First-principles data

ordered Hf0.5Zr0.5O2 (#7), Zr-site vacancy (V(Zr)), polar orthorhombic phase, Hf and Zr in alternate (001) planes, charge -1, spin 1/2, about C1 symmetry, nucleus: Hf with 7 O at 2.06 to 2.38 Å, 3.23 Å from the atom with the most spin
functional: DD-PBE0 on HSE06 geometries
remark: the state is in doubt; the isotropic part lacks core polarization
Hf-177 isotropic HFCC: -5.23 MHz
¹⁷⁷Hf anisotropic hyperfine parameter b (A∥ = a + 2b): -0.12 MHz

monoclinic HfO2 (P21/c), interstitial B, charge 0, spin 1/2, about C1 symmetry, nucleus: Hf with 7 O at 2.04 to 2.23 Å, 2.97 Å from the atom with the most spin
functional: hybrid DFT (HSE06)
remark: hardly checked against measurements for such a metal; this charge is never the stable one; the orbital term is left out, and may be large; the isotropic part lacks core polarization
Hf-177 isotropic HFCC: 25.5 MHz
¹⁷⁷Hf anisotropic hyperfine parameter b (A∥ = a + 2b): 1.31 MHz

zircon-type hafnium(IV) silicate, interstitial H atom (H(i)), charge 0, spin 1/2, about C2 symmetry, nucleus: Hf with 8 O at 2.11 to 2.26 Å, 4.14 Å from the atom with the most spin, mean of 2 alike
functional: r2SCAN on HSE06 geometries
remark: this charge is never the stable one; the isotropic part lacks core polarization
Hf-177 isotropic HFCC: 13.0 MHz
¹⁷⁷Hf anisotropic hyperfine parameter b (A∥ = a + 2b): 1.00 MHz